Simulation summary

GGA-PBE gives WGeO4 (space group No. 198) an energy relative to the Pnna structure of 16.04 meV/atom.